Q: What does r2SCAN give for PbZrO3 [Amm2] (+1% [010] uniaxial strain)?
A: The longest distance from Pb to its first shell of neighbours is 2.655 Å and the mean transverse strain is -0.316 %.